[GGA-PBEsol] barium aluminum tantalate [P4/mmm]: frequency of the lowest Γ-point optical mode (negative values denote imaginary frequencies) = 103.6 1/cm, average high-frequency dielectric constant = 4.958, direction-averaged n(0) = 2.227
[HSE] MgCd3Te4 [P3m1], +2% uniaxial strain along [1-100]: frequency of the lowest Γ-point optical mode (negative values denote imaginary frequencies) = 25.07 1/cm